Computed values

We ran transition-state theory on r2SCAN+rVV10 on the etch step (*N)2(*NH)SiF + COF2(g) → (*N)2SiF2 + *NH(COF) (COF2 breaking the Si-N back bond (to *NH)) on non-crystalline Si3N4 with areal densities of 4.3 fluorine atoms/nm² and 4.3 NH groups/nm² (at the Si that starts bonded to F at 1.59, N at 1.69, N at 1.80 and N at 1.84 Å, whose 1.69 Å bond breaks, 1.16 nm² cell) (remark: this method missed its lab check on barriers; its edge-sharing tetrahedra may be unusually reactive; one patch of a glass that a learned potential made; one site of one small amorphous model; the path runs on past a lower adduct; the surface is metastable, as it has a lower form) and found that its log10(r/s⁻¹) for barrier crossing per vacant site from the gas at 1 Torr and 25 °C is -23.8, its log10(r/s⁻¹) for barrier crossing per vacant site from the gas at 1 Torr and 250 °C is -13.4, its log10(r/s⁻¹) for barrier crossing per vacant site from the gas at 1 Torr and 600 °C is -7.8, its base-10 logarithm of the first-order rate constant in s⁻¹ for reaction of the adsorbed reactant at 25 °C is -19.6, its base-10 logarithm of the first-order rate constant in s⁻¹ for reaction of the adsorbed reactant at 250 °C is -6.6 and its base-10 logarithm of the first-order rate constant in s⁻¹ for reaction of the adsorbed reactant at 600 °C is 0.2.
When the reaction O-Ge(OEt)3* + H2O → O-Ge(OH)(OEt)2* + EtOH (co-reactant's ligand exchange; following O-H* + Ge(OEt)4 → O-Ge(OEt)3* + EtOH; the grafted Ge is bonded to one O of the surface) on OH-terminated α-cristobalite SiO2(101) with 4.9 OH nm⁻² as single silanols (1.63 nm² cell) is calculated with transition-state theory on rev-vdW-DF2//r2SCAN+rVV10 (remark: r2SCAN+rVV10 missed its lab check on barriers; a higher saddle may lie on the way; the products lie above the transition state), the log10(r/s⁻¹) per free site from the gas at 1 Torr and 100 °C is -0.8, the log10(r/s⁻¹) per free site from the gas at 1 Torr and 200 °C is -0.5, the log10(r/s⁻¹) per free site from the gas at 1 Torr and 300 °C is -0.3, the log10(r/s⁻¹) per free site from the gas at 1 Torr and 400 °C is -0.2, the log10 of the first-order rate constant in s⁻¹ for barrier crossing from the adsorbed state at 100 °C is 1.6 and the log10 of the first-order rate constant in s⁻¹ for barrier crossing from the adsorbed state at 200 °C is 3.7.
When the reaction Ge-H* + SiH2Cl2 → Ge-SiH2Cl* + HCl (ligand exchange on a hydrogen-ended surface) on H-saturated Ge(100)-(2×1) dimer surface, one H per dimer atom (1.28 nm² cell) is calculated with transition-state theory on rev-vdW-DF2//r2SCAN+rVV10 (remark: not checked against measurements), the log10(rate/s⁻¹) per free site from the gas at 1 Torr, 100 °C is -15.2, the log10(rate/s⁻¹) per free site from the gas at 1 Torr, 200 °C is -11.6, the log10(rate/s⁻¹) per free site from the gas at 1 Torr, 300 °C is -9.1, the log10(rate/s⁻¹) per free site from the gas at 1 Torr, 400 °C is -7.4, the log₁₀ of the first-order rate constant for reaction from the adsorbed state, in s⁻¹, at 100 °C is -7.0 and the log₁₀ of the first-order rate constant for reaction from the adsorbed state, in s⁻¹, at 200 °C is -2.8.